Calculated properties

Pt2GeSi (Pmc2_1)
functional: DFT (PBE)
density of states within about 0.4 eV of the Fermi energy: 0.267 states/eV per atom

NiPt2 (Fm-3m)
functional: DFT (PBE)
density of states within about 0.4 eV of the Fermi energy: 1.337 states/eV per atom
spin polarization P close to the Fermi level: -28.98 %
maximum local spin moment: 0.871 μ_B

HfTiCO (R3m)
functional: DFT (r2SCAN)
density of states within about 0.4 eV of the Fermi energy: 0.356 states/eV per atom

Ga2Sr (I4_1/amd)
functional: r2SCAN+rVV10
density of states within about 0.4 eV of the Fermi energy: 0.516 states/eV per atom

MoCrN2 (P3m1), 2:2 superlattice
functional: WC
density of states within about 0.4 eV of the Fermi energy: 0.538 states/eV per atom

PtAg (Pmmn), 4:4 superlattice
functional: DFT (PBE)
density of states within about 0.4 eV of the Fermi energy: 0.764 states/eV per atom

Au2Pd3 (Immm)
functional: DFT (PBE)
remark: doubtful
density of states within about 0.4 eV of the Fermi energy: 0.911 states/eV per atom

MoTaSe2S2 (P-6m2), 2:2 superlattice
functional: optB88-vdW
remark: doubtful
density of states within about 0.4 eV of the Fermi energy: 0.354 states/eV per atom

Fe2SbTe (P-6m2)
functional: DFT (PBEsol)
density of states within about 0.4 eV of the Fermi energy: 0.877 states/eV per atom
spin polarization P close to the Fermi level: -25.40 %
maximum local spin moment: 1.222 μ_B

NbZrN2 (C2/m)
functional: DFT (PBEsol)
density of states within about 0.4 eV of the Fermi energy: 0.353 states/eV per atom

Ni2Co2SiGe3 (Pm), 1:1 superlattice
functional: DFT-LDA
density of states within about 0.4 eV of the Fermi energy: 0.433 states/eV per atom

MnCdO2 (P3m1)
functional: optB88-vdW
remark: not the ground state
density of states within about 0.4 eV of the Fermi energy: 0.170 states/eV per atom
spin polarization P close to the Fermi level: 55.88 %
maximum local spin moment: 4.365 μ_B